Calculated properties

1. CH3-passivated Si(111) with one CH3 per outermost Si atom, etch step (*Si)3Si(CH3) + HCl(g) → (*Si)3SiCl + CH4(g) (HCl replacing CH3), cell area 1.15 nm²: HSE06-D3(BJ)//r²SCAN+rVV10 (remark: not checked against measurements) E_ads of the reactant (negative if bound) -0.15 eV, ΔE (separated reactants → separated products) -1.28 eV, ΔE_rxn from isolated reactants to adsorbed products (before desorption) -1.38 eV, E_des of the gaseous product 0.10 eV
2. (000-1) face of 4H-SiC with a monolayer of H, one on each top C atom, etch step (*Si)3CH + I(g) → (*Si)3C• + HI(g) (I• taking H), 0.98 nm² supercell: RPBE//r²SCAN+rVV10 (remark: not checked against measurements; on the hexagonally stacked one of this polytype's two terraces; the gas has taken charge in one state, which semilocal DFT tends to put too low; without the halogen atom's spin-orbit coupling) reactant adsorption energy before reaction (negative means binding) -0.50 eV
3. β-ZrF4(100) slab with one ZrF4 unit added, ligand transfer F* + AlCl(CH3)2 → Cl* + AlF(CH3)2, which hands Cl to the added Zr atom (originally bonded to 6 F; already with 1 Cl in place of as many F), 1.54 nm² supercell: RPBE//r²SCAN+rVV10 (remark: not checked against measurements) reactant adsorption energy before reaction (negative means binding) -0.60 eV, ΔE_rxn (separated reactants → separated products) 0.38 eV, energy of reaction from the isolated reactants to the adsorbed products, without desorption -0.48 eV, E_des(product) 0.86 eV, reaction energy with the surface in its lowest-energy configuration found, separated reactants to separated products 0.19 eV
4. Ni(111) clean surface, reaction SiMe3(NMe2) → SiMe3* + NMe2* (dissociative adsorption), 0.83 nm² supercell: rev-vdW-DF2//r²SCAN+rVV10 (remark: not checked against measurements) reactant adsorption energy (negative if bound) -0.94 eV, reaction energy at the most stable site found, from separated reactants to product -1.09 eV
5. 2×1 reconstruction of the clean Ge(001) surface, reaction SbH3(g) → SbH2* + H* (dissociative adsorption; SbH2 goes to the Ge atom and H to the Sn atom) at neighbouring atoms of two dimers in one row (bare Ge and bare Sn), 2.56 nm² supercell: RPBE//r²SCAN+rVV10 (remark: not checked against measurements) reactant adsorption energy (negative if bound) -0.15 eV, reaction energy relative to the separated reactants -0.53 eV
6. H-covered Ge(111), reaction GeH3SiH3(g) + H* → GeH3* + SiH4(g) (exchange with a surface group; the molecule's Ge atom gives one of its own H atoms to the leaving group, and takes the surface's) at a surface Ge atom, 1.25 nm² cell: r²SCAN+rVV10 (remark: not checked against measurements) reactant adsorption energy (negative if bound) -0.21 eV, ΔE_rxn from the separated reactants to the separated products -0.42 eV, energy of reaction from isolated reactants to adsorbed products, before any product desorbs -0.55 eV, energy required to desorb the gaseous product 0.12 eV
7. bare WO3(001) in the monoclinic phase, reaction ZnEt2 → ZnEt* + Et* (dissociative adsorption), 1.08 nm² supercell: r²SCAN+rVV10 (remark: not checked against measurements; crowded by its periodic images) reactant adsorption energy (negative if bound) -1.06 eV
8. bare HfO2(-111) in the monoclinic phase, reaction WCl5 → WCl4* + Cl* (dissociative adsorption), 1.31 nm² supercell: RPBE//r²SCAN+rVV10 (remark: not checked against measurements) reactant adsorption energy (negative if bound) -1.45 eV, reaction energy relative to the separated reactants -1.33 eV, reaction energy at the most stable site found, from separated reactants to product -1.34 eV
9. SnF4 (001) surface, ligand transfer F* + Hacac → acac* + HF, which hands acac to a top Sn atom (originally bonded to 6 F), 1.65 nm² supercell: ωB97M-V//r²SCAN+rVV10 (remark: not checked against measurements) reactant adsorption energy before reaction (negative means binding) -1.53 eV, ΔE_rxn (separated reactants → separated products) -0.68 eV
10. clean InN(000-1)-(2×2) with In adatoms, reaction AlCl3(g) → AlCl2* + Cl* (dissociative adsorption; AlCl2 goes to the N rest atom and Cl to the In adatom) at an adatom and the nearest rest atom (bare In and bare N), 1.30 nm² supercell: rev-vdW-DF2//r²SCAN+rVV10 (remark: not checked against measurements) reactant adsorption energy (negative if bound) -3.82 eV, reaction energy relative to the separated reactants -3.77 eV
11. otherwise H-terminated diamond(001)-(2×1) surface, reaction BH3(g) → BH2* + H* (dissociative adsorption) at the two atoms of one dimer (bare C and bare C), 1.01 nm² supercell: ωB97M-V//r²SCAN+rVV10 (remark: not checked against measurements) reactant adsorption energy (negative if bound) -0.11 eV, reaction energy relative to the separated reactants -3.85 eV
12. LiF (100) surface, ligand transfer F* + Al(C2H5)3 → C2H5* + AlF(C2H5)2, which hands C2H5 to a top Li atom (originally bonded to 5 F), 1.18 nm² supercell: ωB97M-V//r²SCAN+rVV10 (remark: not checked against measurements) reactant adsorption energy before reaction (negative means binding) -1.18 eV, ΔE_rxn (separated reactants → separated products) 1.58 eV, energy of reaction from the isolated reactants to the adsorbed products, without desorption 0.78 eV, E_des(product) 0.80 eV
13. hydroxylated (0001) surface of α-Al2O3 with a bridging OH density of 15.3 nm⁻², reaction O-Co(C5H5)* + H2O → O-Co(OH)* + CpH (co-reactant's ligand exchange; following O-H* + CoCp2 → O-Co(C5H5)* + CpH; the grafted Co is bonded to one O and two OH of the surface), 1.37 nm² supercell: ωB97M-V//r²SCAN+rVV10 (remark: not checked against measurements; the reference surface isn't in its lowest form; the reference surface relaxed to a lower form; the surface rearranged as it relaxed) reactant adsorption energy (negative if bound) -0.64 eV, ΔE_rxn from the separated reactants to the separated products 0.90 eV, energy of reaction from isolated reactants to adsorbed products, before any product desorbs 0.46 eV, energy required to desorb the gaseous product 0.44 eV
14. clean cation-polar (A) GaAs(111)-2×2 surface, reaction AsH2C(CH3)3(g) → AsHC(CH3)3* + H* (dissociative adsorption; AsHC(CH3)3 goes to the Ga atom and H to the As atom) at two bonded surface atoms (bare Ga and bare As), 1.66 nm² supercell: rev-vdW-DF2//r²SCAN+rVV10 (remark: not checked against measurements) reactant adsorption energy (negative if bound) -0.60 eV, reaction energy relative to the separated reactants -0.39 eV
15. low-cristobalite SiO2(101) carrying 4.9 single (Q³) SiOH groups per 100 Å², reaction O-SiCl3* + N2H4 → O-SiCl2(NHNH2)* + HCl (co-reactant's ligand exchange; following O-H* + SiCl4 → O-SiCl3* + HCl; the grafted Si is bonded to one O of the surface), cell area 1.63 nm²: r²SCAN+rVV10 (remark: not checked against measurements) E_ads before reaction (negative = bound) -1.01 eV, ΔE_rxn (separated reactants → separated products) 0.01 eV, reaction energy from separated reactants to separated products at the most favorable site found -0.19 eV, E(adsorbed products before desorption) − E(separated reactants) -0.45 eV, ΔE_des (gaseous product) 0.46 eV
16. otherwise uncovered (10-10) surface of GaN, reaction N2H4(g) + CH3* → N2H3* + CH4(g) (exchange with a surface group; the molecule's H atom bonds to the surface group's C atom, and the rest of the molecule stays on the surface) at a surface Ga atom, H on an adjacent N, 1.32 nm² surface cell: r²SCAN+rVV10 (remark: not checked against measurements) reactant adsorption energy (negative if bound) -2.18 eV, ΔE_rxn from the separated reactants to the separated products -0.71 eV, energy of reaction from isolated reactants to adsorbed products, before any product desorbs -0.99 eV, energy required to desorb the gaseous product 0.27 eV
17. Si0.5Ge0.5(100)(2×1) with two H per dimer (one on each atom), etch step (*Ge)(*Si)(*SiH)GeH + HCl(g) → (*Ge)(*SiH)GeHCl + *SiH (HCl breaking the Ge-Si back bond), initial d(Ge–H) = 1.54 Å, d(Ge–Si) = 2.40 and 2.46 Å, d(Ge–Ge) = 2.44 Å at the reacting Ge, cleaved bond 2.40 Å, cell area 1.22 nm²: HSE06-D3(BJ)//r²SCAN+rVV10 (remark: not checked against measurements; one random arrangement of the alloy) E_ads of the reactant (negative if bound) -0.22 eV, reaction energy from separated reactants to product 0.05 eV
18. hydroxylated anatase TiO2(001), with 4.7 terminal OH per nm², reaction OH* + H2S → SH* + H2O (surface group's replacement), 1.28 nm² cell: rev-vdW-DF2//r²SCAN+rVV10 (remark: not checked against measurements) reactant adsorption energy (negative if bound) -0.44 eV, ΔE_rxn from the separated reactants to the separated products 0.60 eV, reaction energy at the most stable site found, from separated reactants to separated products 0.45 eV, energy of reaction from isolated reactants to adsorbed products, before any product desorbs 0.16 eV, energy required to desorb the gaseous product 0.45 eV
19. β-Si3N4(0001) with 6.0 Si-H and 6.0 NH per nm², etch step (*N)2(*NH)SiH + HCl(g) → (*N)2(*NH)SiCl + H2(g) (HCl replacing H), 1.50 nm² cell: rev-vdW-DF2//r²SCAN+rVV10 (remark: not checked against measurements) E_ads of the reactant (negative if bound) -0.34 eV, ΔE (separated reactants → separated products) -0.94 eV, ΔE_rxn from isolated reactants to adsorbed products (before desorption) -1.01 eV, E_des of the gaseous product 0.07 eV
20. clean Re(0001) surface, etch step CH3F(g) → CH3 (on 3 Re) + F (on 3 Re) (CH3F breaking its C-F bond), 1.05 nm² supercell: rev-vdW-DF2//r²SCAN+rVV10 (remark: not checked against measurements) reactant adsorption energy before reaction (negative means binding) -0.27 eV, reaction energy from the separated reactants to the product -1.68 eV
21. hydroxylated monoclinic ZrO2(001), with 7.5 bridging OH per nm², reaction O-H* + Ti(NMe2)4 → O-Ti(NMe2)3* + HNMe2 (first ligand exchange), 1.07 nm² cell: r²SCAN+rVV10 (remark: not checked against measurements; crowded by its periodic images) E_ads before reaction (negative = bound) -1.54 eV
22. Nb(110) clean surface, reaction TiCl4 → TiCl3* + Cl* (dissociative adsorption), 1.23 nm² supercell: r²SCAN+rVV10 (remark: not checked against measurements; a more strongly bound state lies off this path) reactant adsorption energy (negative if bound) -4.46 eV
23. hydroxylated cubic bixbyite Y2O3(111) with 3.1 bridging OH groups per nm², reaction O-H* + ZnEt2 → O-ZnEt* + C2H6 (first ligand exchange), 1.94 nm² supercell: ωB97M-V//r²SCAN+rVV10 (remark: not checked against measurements) reactant adsorption energy (negative if bound) -1.44 eV, ΔE_rxn from the separated reactants to the separated products -1.21 eV, energy of reaction from isolated reactants to adsorbed products, before any product desorbs -1.44 eV, energy required to desorb the gaseous product 0.23 eV
24. MgF2 (110) surface, ligand transfer F* + Ga(CH3)3 → CH3* + GaF(CH3)2, which hands CH3 to a top Mg atom (originally bonded to 5 F), 1.58 nm² supercell: r²SCAN+rVV10 (remark: not checked against measurements) reactant adsorption energy before reaction (negative means binding) -1.05 eV
25. otherwise uncovered (10-10) surface of GaN, reaction NH3(g) + CH3* → NH2* + CH4(g) (exchange with a surface group; the molecule's H atom bonds to the surface group's C atom, and the rest of the molecule stays on the surface) at a surface B atom next to N, H on an adjacent N, 1.32 nm² surface cell: r²SCAN+rVV10 (remark: not checked against measurements) reactant adsorption energy (negative if bound) -1.68 eV, ΔE_rxn from the separated reactants to the separated products -0.72 eV, energy of reaction from isolated reactants to adsorbed products, before any product desorbs -1.01 eV, energy required to desorb the gaseous product 0.30 eV
26. (01-12) face of α-AlF3 after addition of one AlF3 formula unit, ligand transfer F* + CCl4 → Cl* + CFCl3, which hands Cl to the added Al atom (originally bonded to 5 F), 1.92 nm² supercell: ωB97M-V//r²SCAN+rVV10 (remark: not checked against measurements) reactant adsorption energy before reaction (negative means binding) -0.68 eV, ΔE_rxn (separated reactants → separated products) 0.07 eV, energy of reaction from the isolated reactants to the adsorbed products, without desorption 0.65 eV